Task: estimate the LAK on r²SCAN geometries result for an O atom (bonded to 3 In and 1 Ga; 2.68 Å from the defect) at an O vacancy (charge 0; the missing O was bonded to 3 In and 1 Ga; nearest metals Ga at 1.6 Å, In at 1.8 Å, In at 2.6 Å, In at 2.7 Å and Ga at 3.2 Å) in a-In–Ga–Zn–O with cation ratio In:Ga:Zn = 1:4:1 (remark: such values missed their lab check; a learned potential made the glass).
Answer: quadrupole coupling C_Q of ¹⁷O 1.38 MHz